Calculated properties

When the surface reaction HCOOH_ads → HCOO_ads + H_ads on Ir(111) with 7.8 × 10¹⁴ cm⁻² of preadsorbed CO (1.03 nm² cell) is calculated with RPBE//rev-vdW-DF2 (remark: the layer rearranges into a higher form than its reference, and a lower one may exist), the reverse activation barrier from the separately adsorbed products is 0.80 eV and the energy of the transition state less that on the clean surface, both relative to the gas is 0.82 eV. When the reaction H2O* → OH* + H* on Si-terminated tetragonal WSi2(112) precovered with 14.5 O per nm² (1.24 nm² cell) is calculated with RPBE//rev-vdW-DF2 (remark: the layer has a lower arrangement that the search missed; the surface itself rearranges; the layer rearranges into a higher form than its reference, and a lower one may exist; may include a further rebuilding of the surface; only an estimate, as no saddle converged), the energy of the transition state less that on the clean surface, both relative to the gas is 0.46 eV. When cleavage through a sheet of Si on Ge sites in the (100) plane of Ge [Fd-3m] (1.55 Si per nm² or 1 per 4 primitive cells of the plane, neutral cell, cut between atomic planes 1.42 Å apart) is calculated with r²SCAN, the rigid separation energy (at a rigid opening of 0.25 Å) is 0.207 J/m², the rigid separation energy (at a rigid opening of 0.45 Å) is 0.604 J/m², the rigid separation energy (at a rigid opening of 0.56 Å) is 0.871 J/m², the rigid separation energy (at a rigid opening of 0.65 Å) is 1.096 J/m², the rigid separation energy (at a rigid opening of 0.9 Å) is 1.682 J/m² and the rigid separation energy (at a rigid opening of 1.4 Å) is 2.575 J/m². When the vapor-phase ligand metathesis of SnHCl with SiH4 giving SnH2 and SiH3Cl is calculated with PW6B95-D3(BJ)//ωB97X-D3(BJ) (remark: not checked against measurements), the activation enthalpy at 298 K (from separated reactants, singlet path) is 60.0 kJ/mol. When Int-1 of uncatalysed aqueous hydrolysis of Ge–Si in the SiGe model cluster Ge(SiH3)(OH)2–SiH3 (4 further explicit waters, in pure water, associative path; at this point: adduct) is calculated with B3LYP-D4/C-PCM, the Ge-Si distance (bond to the leaving group) is 2.401 Å. We ran ωB97M-V//r2SCAN+rVV10 on the reaction Ag* + Cl* + HCOOH(g) → Ag vacancy + Ag(HCOO)(g) + HCl(g) at a top Ag atom (originally bonded to 4 Cl) on AgCl(100) (1.81 nm² cell) (remark: r2SCAN+rVV10 missed its lab check on which materials etch; the whole slab distorted, so it may not be the real surface) and found that its overall reaction energy per atom removed is 3.72 eV. When thermal ALD of CuAl2 on Al/Cu-terminated θ-CuAl2(101) from [Cu(iPr-amd)]2, then Al(CH3)2Cl, then H2 (doses: 10 Pa for 2 s then 100 Pa for 10 s then 100 Pa for 10 s, with 5 s purges, iPr-amd: N,N'-diisopropylacetamidinate) is calculated with a mean-field microkinetic model on rev-vdW-DF2 (worse than guessing on published processes) (remark: this model missed its lab check; growth from the precursor alone may be false; the precursor already loosens a ligand as it lands; the model has no sink for the precursor's carbon, so any that stays limits growth; saturation is unsure, as dense layers rebuild the surface; unlimited, CVD-like growth from an endless supply of gas, off the film's composition, with solid C favoured; the amount may depend on the film's assumed reach), the net Al growth per cycle (400 °C) is 5.6 atoms/nm² and the net Cu growth per cycle (400 °C) is 13 atoms/nm². When gaseous AlCl(OtBu) (name: (tert-butoxo)chloroaluminium) is calculated with G0W0@ωB97X-D3(BJ)//ωB97X-D3(BJ) (remark: not checked against measurements), the binding energy of occupied level 13 (counted from the highest, with levels of like energy grouped) is 16.3 eV, the binding energy of occupied level 14 (counted from the highest, with levels of like energy grouped) is 18.9 eV, the binding energy of occupied level 15 (counted from the highest, with levels of like energy grouped) is 22.6 eV, the binding energy of occupied level 16 (counted from the highest, with levels of like energy grouped) is 24.7 eV, the binding energy of occupied level 17 (counted from the highest, with levels of like energy grouped) is 25.0 eV and the binding energy of occupied level 18 (counted from the highest, with levels of like energy grouped) is 30.5 eV. When the reaction Rh(acac)3(g) + 69/4 O2(g) → Rh(s) + 15 CO2(g) + 21/2 H2O(g) (acac: acetylacetonate) is calculated with ωB97M-V with measured sublimation enthalpies (remark: this method missed its lab check), the reaction enthalpy at 298 K is -74.57 eV. We ran optB88-vdW//rev-vdW-DF2 on the reaction CH3CHCH2* → CH2CHCH2* + H* on Al-terminated Ni2Al3(10-11) (remark: not checked against measurements) and found that its reaction energy (each species adsorbed separately) is -0.14 eV. When Rh on the Cd site (Rh_{Cd}) in sphalerite-type cadmium(II) telluride is calculated with r2SCAN+rVV10 (remark: this charge state isn't settled), the Bader charge of the Rh atom (defect charge +1) is 0.06 e. We ran rev-vdW-DF2 on the band of the C-C stretch of CH bonded to two C and Pt (mixed with the bend of CH bonded to two C and Pt; the 2nd highest in wavenumber of 4 such; one mode per cell) at the reacting site after the step Pt(MeCp)Me3 → C9H15Pt* + H* (Pt(MeCp)Me3 dissociates at a C-H bond of the ring's methyl) on Ru(0001), with a quarter layer of O in hcp hollows (2×2) (1.0 nm² cell) (remark: the product may have lower forms) and found that its mean length of the stretching bonds is 1.428 Å.